Calculated properties

When the reaction SiH4(g) → SiH3* + H* (dissociative adsorption) at the two atoms of one dimer (bare Ge and bare Ge) on clean Ge(001)-2×1, strained by +1.5% in its plane (2.64 nm² cell) is calculated with transition-state theory on r2SCAN+rVV10 (remark: this method missed its lab check on barriers), the log10 of the rate in s⁻¹ per unoccupied site for gas-phase reactant at 1 Torr crossing the barrier at 300 °C is 1.4, the log10 of the rate in s⁻¹ per unoccupied site for gas-phase reactant at 1 Torr crossing the barrier at 400 °C is 1.7, the log10 of the rate in s⁻¹ per unoccupied site for gas-phase reactant at 1 Torr crossing the barrier at 500 °C is 1.9, the log10 of the surface reaction rate constant in s⁻¹, starting from the adsorbed state, at 300 °C is 7.8, the log10 of the surface reaction rate constant in s⁻¹, starting from the adsorbed state, at 400 °C is 8.5 and the log10 of the surface reaction rate constant in s⁻¹, starting from the adsorbed state, at 500 °C is 8.9.